First-principles data

GLLB-SC run on AlTlCs2Cl6 (No. 225), (111) biaxial strain, ε = +1.5% finished: directionally averaged hole effective mass (harmonic mean) = 1.507 m_0
PBEsol run on MnCuO2 (No. 2) (remark: doubtful) finished: directionally averaged hole effective mass (harmonic mean) = 2.392 m_0